DFT results

AgCsF2 (R-3m) (on the lattice of RbAgF2) was studied in LDA, where its calculated lowest direct band-gap energy E_dir equals 3.935 eV. Within r2SCAN, Sn4Rh4CaSr (Cmmm) (+1.5% uniaxial strain along [001]) is found to have a DOS near EF (about ±0.2 eV) of 0.398 states/eV per atom, an E(ε) − E(0) of 2.010 meV/atom and an applied uniaxial stress (σ > 0 for tension) of 1.744 GPa.